{"formula": "gas-phase abstraction W((CH3)3CN)2(N(CH3)2)2 + H → W((CH3)3CN)2(CH3NCH2)(N(CH3)2) + H2", "xc": "PBE0-D3(BJ)//ωB97X-D3(BJ)", "remark": "the same calculation in ωB97M-V missed its lab check on transition metals' reaction enthalpies", "ΔH_rxn at 298 K [kJ mol⁻¹]": -54.5}
{"formula": "HfZrO4", "sg": "Pc", "case": "F(O)–W(Hf) complex, polar orthorhombic phase, Hf and Zr in alternate (001) planes, charge -1, spin 1, on the O site with 2 Hf and 1 Zr at a mean 2.11 Å, about C1 symmetry, nucleus: Zr with 7 O at 2.04 to 2.28 Å, 3.39 Å from the atom with the most spin", "xc": "HSE06 hybrid DFT", "remark": "hardly checked against measurements for such a metal; the isotropic part is numerically unsure by about 3 MHz; the isotropic part lacks core polarization", "isotropic ⁹¹Zr HFCC [MHz]": -9.56}
{"formula": "the reaction RuCp2* → Ru(cyclo[CCHCHCHCH])(Cp)* + H* on Al-terminated RuAl(100) precovered with 14.9 Al per nm²", "case": "1.61 nm² cell", "xc": "r²SCAN+rVV10//rev-vdW-DF2", "remark": "the same calculation in rev-vdW-DF2 missed its lab check on clean surfaces' barriers; the layer is metastable; DFT didn't follow the whole path", "transition-state level on the energy profile, with the gas-phase reactant as zero [eV]": 0.24}
{"formula": "amorphous In-Ga-Zn-O (In:Ga:Zn = 2:1:3)", "case": "Zn atom (bonded to 4 O; to 5 O without the defect; 2.50 Å from the defect) at an O vacancy holding one H (charge -1; as H on metal; the missing O was bonded to 1 Ga and 3 Zn; nearest metals Ga at 1.8 Å, Zn at 1.9 Å, Zn at 2.5 Å, Zn at 2.9 Å and Zn at 3.3 Å)", "xc": "LAK on r²SCAN geometries", "remark": "such values missed their lab check; a learned potential made the glass; it may ionize in a larger cell; metals trap two of the electrons, and in HSE06 such forms are almost never as stable as charge +1", "⁶⁷Zn NMR quadrupolar coupling parameter C_Q [MHz]": -16.7}
{"formula": "otherwise hydrogen-terminated Si(110) surface", "case": "band of the symmetric Ge-H stretch of GeH3 bonded to Si (mixed with the symmetric Ge-H stretch of GeH3 bonded to Ge; one mode per cell) at the reacting site after the step Ge2H6(g) → GeH3* + GeH3* (at two bonded surface atoms (bare Si and bare Ge)), cell area 1.3 nm²", "xc": "r²SCAN+rVV10", "remark": "the product may have lower forms", "wave number (harmonic) [cm⁻¹]": 2109, "band position with Morse anharmonic correction [cm⁻¹]": 2031, "harmonic frequency ω of the deuterated analog (D for H) [cm⁻¹]": 1497}
{"formula": "HfO2/GaAs(110) with Ga_As near the interface", "case": "5.2 Å deep in GaAs, measured from interface 1 (upper (110) face of GaAs against HfO2), 4 Ga neighbours", "xc": "r2SCAN meta-GGA", "remark": "one site in one model; shallow levels aren't counted", "stable defect charge at EF − EV = 0, with EV that of GaAs [e]": 0.00, "stable defect charge state at EF = EC of GaAs [e]": -2}
{"formula": "Ga7AlAs8", "sg": "F-43m", "case": "Pt on Ga's site, an ordered alloy, on the 4a site with 4 As neighbours at a mean 2.46 Å, in the growth that favours it most, with chemical potentials relative to the elements of -1.24 eV for Pt and -0.64 eV for Ga", "xc": "r²SCAN with HSE06 band edges", "remark": "the defect may not keep this charge in a larger cell; not checked against measurements", "formation energy E_f of the defect with charge -3 for a Fermi level at the top of the valence band [eV]": 6.39}
{"formula": "bare Ru(0001)", "case": "Ru atom (bonded to 5 C, and to 4 Ru of the surface) of intact adsorbed (benzene)(1,3-cyclohexadiene)ruthenium, coverage 0.99 per nm²", "xc": "r²SCAN ΔSCF on r²SCAN+rVV10 geometries", "remark": "its lab check passed, but had no case like this; partly dissociated, with a bond stretched by over 18%; less sure for a transition metal in a compound", "Ru 3d5/2 BE (vs. EF, one-point calibration to experiment) [eV]": 279.79, "ΔBE(Ru 3d5/2) vs. the substrate peak [eV]": -0.21, "Ru 3d5/2 core-level shift excluding final-state screening, relative to the same line of the substrate [eV]": -0.37, "Ru 3d5/2 XPS shift due to final-state effects, measured from the substrate's own peak [eV]": 0.16}
{"formula": "inverse spinel Zn2SnO4", "sg": "P4122", "case": "point defect Na(Sn), chemical potentials referenced to the elemental phases", "xc": "rev-vdW-DF2 with HSE06 band edges", "remark": "not checked against measurements", "formation energy (EF = Eg/2) [eV]": 5.59, "preferred defect charge q with the electron chemical potential at mid-gap [e]": -1}
{"formula": "hydroxylated rutile-phase SnO2(110) with 4.7 on-top OH and 4.7 bridging OH per square nanometre", "case": "Si atom (in SiH3; bonded to 3 H, and to O of the surface) of the adsorbed product of the step O-H* + SiH3(NiPr2) → O-SiH3* + HNiPr2, adsorption density 0.78 nm⁻²", "xc": "r²SCAN ΔSCF on r²SCAN+rVV10 geometries", "remark": "not checked against measurements; the product may have lower forms", "Si 2p3/2 binding energy shift relative to Si bonded to 3 H and N in gas-phase SiH3(NiPr2) [eV]": -0.30, "initial-state component of the Si 2p3/2 core-level binding energy shift, referenced to Si bonded to 3 H and N in isolated gas-phase SiH3(NiPr2) [eV]": 0.47, "Si 2p3/2 CLS final-state contribution (ref. Si bonded to 3 H and N, gaseous SiH3(NiPr2)) [eV]": -0.77}
{"formula": "rutile MgF2", "sg": "P42/mnm", "case": "point defect Nb(Mg)", "xc": "HSE06 hybrid DFT", "remark": "less sure for a partly filled d or f shell; the host's gap may be too narrow", "trap level Et − Ev (2+/3+) [eV]": 2.04, "trap depth Ec − Et (2+/3+) [eV]": 7.42, "trap level Et − Ev (1+/2+) [eV]": 4.15, "trap depth Ec − Et (1+/2+) [eV]": 5.32, "trap level Et − Ev (0/1+) [eV]": 6.56, "trap depth Ec − Et (0/1+) [eV]": 2.90}
{"formula": "Si vacancy near the interface of nitrided SiO2 on the polar faces of 4H-SiC", "case": "6.4 Å into the 4H-SiC from interface 2, the C face, (000-1), of 4H-SiC against nitrided SiO2, at a site bonded to 4 C", "xc": "HSE06 hybrid DFT", "remark": "one site in one model; the defect moves or rebonds away from this site; this method missed its lab check; includes rebonding", "vertical transition level for charge 0 to -1 above the VBM of 4H-SiC [eV]": 2.94, "relaxation energy after the vertical transition from charge 0 to -1 [eV]": 0.90, "vertical transition level for charge -1 to 0 above the VBM of 4H-SiC [eV]": 1.04, "relaxation energy after the vertical transition from charge -1 to 0 [eV]": 0.99, "configuration-coordinate difference ΔQ between the 0 and -1 charge states [amu^½ Å]": 9.4}
{"formula": "gas-phase dissociative electron attachment e⁻ + SePhCl → SePh⁻ + Cl", "xc": "B2GP-PLYP-D3(BJ)//ωB97X-D3(BJ)", "remark": "not checked against measurements", "thermochemical onset at 0 K [eV]": 0.23}
{"formula": "K atom inserted into amorphous HfO2", "case": "charge state +1, EF at midgap, averaged over the lowest-energy site of each cell", "xc": "r²SCAN+rVV10 on r²SCAN geometries", "remark": "not checked against measurements; a learned potential made the glass; the glass settled further in some cells", "solution energy with bulk potassium as the reference state [eV]": -1.88, "formation energy with μ_K set to the energy of an isolated K atom [eV]": -2.79}
{"formula": "Ta migration along the Σ9 (114)[1-10] symmetric tilt GB of bcc Mo", "xc": "RPBE", "remark": "the same calculation in r2SCAN missed its lab check", "energy of substitutional Ta relative to the lowest-energy Ta configuration there [eV]": 0.00, "energy of the Ta–vacancy pair on the Mo lattice sites above the Ta ground-state configuration there [eV]": 1.45, "energy penalty for Ta as an interstitial or interstitialcy relative to its most stable state there [eV]": 1.30}
{"formula": "reaction SiH2I2* → SiHI2* + H* on Si-terminated IrSi(011) (axes b < a < c) precovered with 2.5 CH2CHCH2 per nm²", "case": "surface cell area 1.57 nm²", "xc": "harmonic transition-state theory on optB88-vdW//rev-vdW-DF2", "remark": "the same calculation in rev-vdW-DF2 missed its lab check on clean surfaces' barriers; the layer rearranges into a higher form than its reference, and a lower one may exist", "common logarithm of the rate constant of the back reaction in s⁻¹ per site, at 300 °C and unit coverages": -4.2}